Relaxed structures from a DFT study of In on P's site near the interface of Al2O3 on In-terminated InP(001)

They can include metastable forms and reference structures, such as a clean host or a free molecule. Learned potentials proposed many of the starting structures, and made any amorphous part.

A periodic cell (Al116H4In113O196P95, charge -1, net moment 1 μB), relaxed in HSE06:
524
Lattice="11.8136 11.8136 0 -11.8136 11.8136 0 0.3338 0.4991 31.6408" pbc="T T T"
In -5.38 17.546 0.009
O -3.94 10.821 0.099
O 7.86 10.824 0.099
In 0.514 11.947 0.08
In -11.3 11.963 0.064
In -2.83 3.068 0.156
In 2.736 3.338 0.217
In -0.333 6.321 0.171
In -2.832 14.893 0.16
In 2.751 15.13 0.237
In -0.316 18.147 0.176
In -5.734 11.849 0.433
In 6.064 11.847 0.432
In -2.894 9.229 0.909
In 8.921 9.238 0.901
In -8.869 9.111 0.975
In 2.932 9.097 0.983
P 4.481 4.779 1.524
P 4.563 16.556 1.516
P -1.527 4.658 1.702
P -4.399 13.596 1.703
P 7.415 13.59 1.698
P -1.52 16.48 1.696
P 1.547 1.729 1.815
P 1.347 7.434 1.844
P -4.493 7.486 1.773
P 7.315 7.497 1.763
P 10.631 10.819 1.819
P 1.535 13.528 1.821
P 1.378 19.252 1.836
P -1.18 10.776 1.863
P -7.259 10.646 2.042
P 4.54 10.641 2.041
In -5.969 15.094 3.094
In 5.904 15.085 3.147
In 0.008 3.2 3.188
In 3.044 6.088 3.217
In -2.833 12.139 3.216
In 8.963 12.126 3.204
In 0.017 15.033 3.195
In 3.132 17.903 3.156
In -2.965 6.1 3.265
In 0.042 9.127 3.33
In -2.954 17.932 3.253
In 0.048 20.982 3.266
In -5.822 9.005 3.368
In 5.973 8.996 3.364
In -8.84 12.158 3.382
In 2.971 12.154 3.389
P 1.651 16.444 4.588
P -1.43 19.461 4.643
P -1.446 1.777 4.75
P -4.431 4.644 4.743
P 1.536 4.631 4.69
P -1.456 7.594 4.726
P -4.308 10.589 4.691
P 7.506 10.568 4.682
P -7.278 13.604 4.741
P 4.543 13.597 4.744
P -4.524 16.499 4.656
P -7.377 7.599 4.771
P 4.396 7.606 4.77
P -10.256 10.573 4.783
P 1.532 10.589 4.803
P -1.459 13.628 4.766
In 0.158 17.963 6.008
In -3.121 15.017 6.148
In 0.026 0.245 6.194
In -2.932 3.203 6.232
In 2.999 3.195 6.219
In -5.874 6.132 6.229
In 0.069 6.135 6.175
In 5.915 6.152 6.225
In -2.889 9.106 6.213
In 8.934 9.069 6.193
In -5.834 12.036 6.179
In 6.002 12.039 6.164
In 0.029 12.111 6.225
In 2.996 15.007 6.221
In -8.797 9.113 6.27
In 2.989 9.12 6.269
P 1.52 1.707 7.682
P -1.421 4.678 7.678
P 4.46 4.664 7.708
P -4.385 7.633 7.68
P 1.51 7.613 7.701
P 7.373 7.668 7.67
P -7.305 10.592 7.695
P -1.425 10.586 7.688
P 4.516 10.588 7.679
P 10.386 10.56 7.677
P -4.42 13.489 7.721
P 1.581 13.492 7.713
P 7.436 13.509 7.7
In -1.341 16.494 7.666
P 4.472 16.475 7.706
P 1.537 19.427 7.657
In -2.895 6.161 9.148
In 0.022 20.854 9.136
In 0.043 3.184 9.156
In 2.995 6.143 9.173
In -5.855 9.099 9.176
In 0.039 9.106 9.166
In 5.94 9.113 9.172
In -8.829 12.033 9.162
In 3.035 12.03 9.164
In 8.917 12.025 9.164
In -2.878 12.059 9.188
In -5.886 14.992 9.183
In 5.952 14.995 9.165
In -3.068 17.945 9.18
In 2.98 17.946 9.16
In 0.124 14.941 9.262
P -4.369 4.678 10.624
P 1.499 4.682 10.642
P -4.371 10.567 10.65
P 1.515 10.576 10.646
P -7.369 13.516 10.649
P 10.396 13.508 10.642
P -1.457 19.392 10.635
P 4.491 19.405 10.636
P 1.483 22.363 10.618
P -1.423 7.617 10.653
P 4.487 7.596 10.654
P 7.446 10.553 10.654
P -1.388 13.457 10.719
P 4.491 13.523 10.655
P -4.46 16.467 10.71
P 1.583 16.478 10.711
In -2.883 3.207 12.085
In 2.969 3.198 12.097
In -2.91 9.077 12.123
In 2.963 9.056 12.071
In 8.92 9.059 12.116
In 11.852 12.02 12.142
In -5.84 12.07 12.1
In 5.995 12.066 12.105
In -2.878 15.008 12.085
In 3.04 15.013 12.141
In 0.043 17.939 12.124
In 5.985 17.956 12.135
In 2.959 20.865 12.053
In 0.041 6.144 12.151
In 5.934 6.136 12.191
In 0.046 11.994 12.204
P -7.362 10.536 13.471
P 4.467 10.537 13.479
P 1.485 1.761 13.59
P -1.421 4.642 13.627
P 4.44 4.634 13.617
P -4.323 7.579 13.645
P 1.511 7.631 13.637
P 7.487 7.578 13.648
P 10.346 10.545 13.62
P -4.362 13.568 13.57
P 1.516 13.574 13.604
P 7.468 13.573 13.572
P -1.418 16.451 13.624
P 4.524 16.464 13.62
P 1.509 19.441 13.618
P -1.472 10.515 13.655
In -8.789 12.049 14.908
In 3.04 12.045 14.922
In -5.84 9.16 14.957
In 5.983 9.161 14.966
In 2.998 17.922 15.035
In 2.975 6.104 15.067
In -0.048 9.012 15.14
In -2.916 12.093 15.061
In 8.911 12.094 15.062
In -5.878 14.976 15.069
In 5.969 14.981 15.091
In -0.042 20.84 15.108
In 0.018 3.186 15.163
In -2.862 6.07 15.167
In 0.028 14.999 15.154
In -2.861 17.878 15.159
P 4.6 7.573 16.438
P 1.407 10.733 16.385
P 4.598 19.391 16.436
P 1.401 22.552 16.38
P -4.558 10.76 16.466
P 7.268 10.763 16.467
P -7.184 13.275 16.454
P 4.648 13.277 16.46
P 1.537 4.685 16.607
P -1.422 13.459 16.636
P 10.393 13.459 16.646
P -4.392 16.384 16.63
P 1.56 16.5 16.585
P -1.332 7.437 16.75
P 7.441 16.389 16.654
P -1.324 19.258 16.727
In 2.957 9.097 17.446
In 2.953 20.918 17.44
In -3.021 9.106 17.527
In 8.802 9.104 17.527
In -8.783 14.737 17.656
In 3.038 14.737 17.651
In -5.508 6.427 17.961
In 6.311 6.423 17.959
In -2.996 14.781 18.148
In 0.305 0.441 18.17
In 0.302 12.258 18.162
In 8.832 14.784 18.167
O 1.48 7.933 18.367
In 0.466 17.966 18.444
O 1.483 19.749 18.364
In 0.447 6.157 18.464
In -5.785 12.149 18.456
In 6.036 12.151 18.46
O -4.536 8.099 18.596
O 7.283 8.096 18.592
O 1.49 2.023 18.785
O 1.49 13.839 18.776
O -4.066 13.204 19.143
O 7.754 13.207 19.151
O -7.408 15.113 19.161
O 4.406 15.113 19.163
H -2.213 4.018 19.305
O -9.134 10.117 19.305
O 2.685 10.114 19.308
O -3.2 10.213 19.349
H -2.236 15.835 19.286
O 8.616 10.211 19.35
O 3.341 5.966 19.68
Al 1.305 8.985 19.748
O 3.338 17.779 19.678
Al 1.303 20.796 19.748
O -6.19 10.242 19.814
O 5.628 10.241 19.812
O -7.511 12.475 19.76
O 4.306 12.475 19.762
O 0.661 4.584 19.914
Al -4.691 9.281 19.915
Al 7.126 9.278 19.913
O 0.657 16.398 19.902
Al 4.56 4.802 20.005
O -0.395 9.337 20.01
Al 4.557 16.616 20.006
O -5.781 17.621 19.959
O 6.03 17.622 19.96
O -0.396 21.152 20.009
O -0.313 11.782 20.078
O 11.499 11.784 20.084
Al 1.089 2.908 20.242
Al 1.089 14.723 20.235
Al -1.734 10.638 20.321
Al 10.08 10.638 20.324
Al -7.852 10.826 20.323
Al 3.966 10.825 20.324
O -0.126 6.927 20.626
O -0.122 18.744 20.622
Al -7.467 14.027 20.746
Al 4.345 14.027 20.747
O -0.436 2.453 21.011
Al -3.886 13.22 20.954
Al 7.927 13.22 20.961
O -0.433 14.266 21.01
O 2.234 8.306 21.103
O -5.597 13.979 21.124
O 6.215 13.979 21.128
O 2.237 20.121 21.102
O 2.561 2.915 21.233
Al 3.041 6.781 21.15
O 2.558 14.73 21.229
Al 3.039 18.594 21.15
O -2.321 12.247 21.328
O 9.49 12.246 21.335
Al 0.394 5.48 21.399
O -4.693 8.213 21.378
O 7.124 8.211 21.377
Al 0.393 17.294 21.388
Al -5.657 6.696 21.53
Al 6.159 6.694 21.53
Al -0.875 8.324 21.5
Al -0.875 20.136 21.499
O -2.278 9.522 21.596
O -7.099 15.809 21.591
O 4.711 15.809 21.592
O -2.277 21.335 21.599
O -3.316 14.857 21.694
O 8.495 14.858 21.699
Al -0.473 12.592 21.783
Al 11.336 12.595 21.792
O -8.665 10.632 21.984
O 3.15 10.631 21.984
Al -1.593 3.239 22.135
O 2.06 5.628 22.138
O 4.499 6.886 22.136
O -4.544 11.949 22.141
O 7.266 11.948 22.143
Al -1.591 15.051 22.134
Al -5.156 15.47 22.122
Al 6.654 15.471 22.126
O 2.056 17.438 22.133
O 4.496 18.698 22.136
O -7.572 12.963 22.344
O 4.237 12.965 22.345
O -0.94 4.872 22.405
O -0.938 16.685 22.398
O -10.611 12.7 22.548
O 1.203 12.701 22.547
O -4.935 17.236 22.546
O 6.874 17.237 22.548
Al 3.02 4.058 22.593
O -1.988 7.372 22.632
Al 2.126 9.239 22.622
Al 3.018 15.871 22.592
O -1.986 19.184 22.633
Al 2.126 21.053 22.623
Al -3.38 8.552 22.672
O 0.309 9.034 22.684
Al -3.379 20.363 22.674
O 0.309 20.848 22.683
Al -5.897 12.871 22.811
Al 5.912 12.871 22.812
Al -2.897 11.509 23.004
Al 8.914 11.505 23.008
Al -8.996 12.118 22.995
Al 2.816 12.115 22.997
O -1.001 11.446 23.19
O 10.81 11.444 23.198
O -0.885 2.285 23.451
O -0.884 14.106 23.457
O -5.354 14.472 23.569
O 6.454 14.471 23.572
Al -1.616 17.819 23.65
Al -1.621 6.01 23.653
O 1.565 3.706 23.765
O 2.852 8.088 23.781
O -3.31 9.968 23.845
O 8.502 9.965 23.848
O 1.568 15.518 23.769
O 2.85 19.899 23.781
O 4.1 4.734 23.871
O 4.099 16.547 23.872
Al 0.983 2.021 23.953
Al 3.776 6.546 23.971
O -4.249 7.697 24.019
O 7.565 7.692 24.02
Al -0.078 10.209 23.972
Al 0.981 13.834 23.953
Al 3.777 18.359 23.973
Al -0.079 22.019 23.973
Al -4.644 6.009 24.245
O 1.752 10.317 24.226
O -3.032 12.91 24.158
O 8.777 12.908 24.158
Al -4.633 17.816 24.242
O 1.751 22.127 24.228
O -2.942 5.189 24.449
O -2.936 16.997 24.449
O -9.07 13.024 24.542
O 2.742 13.021 24.544
O -0.146 6.344 24.597
O -5.709 12.236 24.585
O 6.1 12.234 24.585
O -0.145 18.153 24.6
Al -4.534 13.538 24.794
Al 7.275 13.536 24.795
Al 1.133 5.089 24.864
O 5.266 6.831 24.864
Al 1.136 16.9 24.869
O 5.271 18.65 24.859
Al -1.582 13.458 25.114
Al 10.231 13.453 25.109
Al 2.363 8.958 25.242
Al 2.361 20.768 25.243
Al 8.134 8.949 25.285
Al -3.678 8.954 25.282
O 0.202 1.424 25.415
O 2.566 5.94 25.381
O -0.852 9.564 25.411
O 0.202 13.234 25.417
Al -6.831 16.374 25.391
Al 4.981 16.36 25.39
O -5.088 16.569 25.416
O 6.721 16.567 25.414
O 2.568 17.753 25.384
O -0.855 21.37 25.41
O -5.49 9.569 25.584
O 6.322 9.565 25.586
O -2.405 7.589 25.749
O -2.408 19.397 25.755
Al -3.36 4.129 25.902
Al -0.49 7.761 25.87
Al -3.357 15.944 25.909
Al -0.491 19.569 25.873
O -1.659 3.322 25.979
Al -6.44 8.164 26.049
O -1.656 15.139 25.99
Al 5.372 8.16 26.051
Al -5.769 11.245 26.063
Al 6.042 11.241 26.062
Al -8.165 13.21 26.061
Al 3.646 13.204 26.063
O -7.256 14.783 26.13
O 4.558 14.774 26.132
O -4.035 14.308 26.234
O 7.775 14.307 26.234
O 0.995 4.28 26.45
O 1.208 8.309 26.373
O 3.693 8.746 26.356
O 1.207 20.119 26.375
O 3.693 20.558 26.354
O -2.124 12.284 26.501
O 9.69 12.28 26.498
O 0.999 16.092 26.455
O -7.278 11.825 26.742
O 4.533 11.818 26.744
O -3.255 9.726 26.882
O 8.557 9.723 26.884
Al -1.578 10.523 26.882
Al 10.235 10.518 26.88
Al 0.714 0.977 26.998
O 4.459 5.327 27.011
Al 0.713 12.792 27.002
O 4.463 17.135 27.01
Al 2.577 5.087 27.139
Al 2.581 16.898 27.144
Al -0.444 3.592 27.24
O -0.754 6.543 27.201
Al -2.518 6.649 27.233
O -5.282 7.456 27.239
O 6.528 7.458 27.246
O 0.215 11.178 27.243
O -0.753 18.351 27.207
Al -2.517 18.461 27.242
O 0.217 22.988 27.232
O -9.46 13.253 27.305
O 2.353 13.251 27.309
Al -0.439 15.408 27.251
O -3.205 5.057 27.435
O -4.912 12.092 27.411
O 6.899 12.089 27.409
O -3.209 16.871 27.444
Al -3.426 13.113 27.598
Al 8.386 13.107 27.593
Al 2.564 8.086 27.742
Al 2.567 19.898 27.742
Al -7.041 15.463 27.889
Al 4.776 15.459 27.892
O -0.31 1.999 28.043
O -0.309 13.812 28.049
O 1.894 6.427 28.105
O 1.898 18.24 28.108
Al -4.177 8.868 28.241
Al 7.637 8.867 28.247
Al 5.521 6.331 28.266
Al 5.527 18.142 28.261
O 3.034 3.795 28.362
O -1.026 9.435 28.416
O 3.039 15.608 28.367
O -1.024 21.247 28.414
O 4.124 7.551 28.533
Al -6.455 12.18 28.534
Al 5.355 12.175 28.533
O 4.129 19.36 28.53
Al 0.242 6.138 28.561
O -5.743 9.686 28.614
O 6.073 9.687 28.626
O -6.96 13.896 28.623
O 4.853 13.891 28.624
O -5.694 16.447 28.641
O 6.127 16.443 28.639
Al 0.246 17.951 28.566
O -2.996 7.484 28.652
O 8.527 14.501 28.742
O -2.994 19.297 28.66
O -0.171 4.435 28.814
O 1.974 9.53 28.845
Al 0.383 10.374 28.775
O -3.3 14.506 28.75
O -0.161 16.248 28.826
O 1.977 21.345 28.841
Al 0.386 22.188 28.766
Al -8.779 13.743 28.935
Al 3.035 13.74 28.94
Al -3.969 16.08 28.917
Al 7.856 16.076 28.906
O 9.184 12.144 29.047
O -2.625 12.15 29.051
O 3.662 11.948 29.33
O -8.15 11.955 29.325
Al -1.167 13.044 29.429
Al 10.641 13.042 29.419
Al -6.661 8.558 29.554
Al 5.149 8.558 29.559
Al -1.827 8.411 29.668
O -3.357 9.556 29.738
O 8.461 9.557 29.743
Al -1.821 20.226 29.672
O -0.361 7.117 29.812
O -0.356 18.932 29.817
O -5.722 7.095 29.925
O 6.083 7.093 29.931
O -0.04 11.715 29.907
O -0.035 23.533 29.89
Al -8.81 10.511 29.953
Al 3.002 10.505 29.958
Al -3.796 11.216 29.985
Al 8.011 11.215 29.984
O -5.392 12.037 30.022
O 6.417 12.04 30.02
O 1.705 2.155 30.132
O 1.705 13.96 30.136
Al 0.541 3.499 30.17
Al 0.552 15.311 30.185
O -3.7 4.837 30.611
O -3.728 16.653 30.627
O -0.934 2.501 30.717
O -7.662 9.381 30.693
O 4.147 9.374 30.702
O -0.933 14.317 30.726
H -7.578 14.841 30.846
H 4.239 14.815 30.854
O 1.255 4.743 31.188
O 1.279 16.548 31.201
O -1.463 8.455 31.419
O 2.1 10.838 31.42
O -9.705 10.855 31.416
O -1.453 20.277 31.422
In -5.023 6.217 31.632
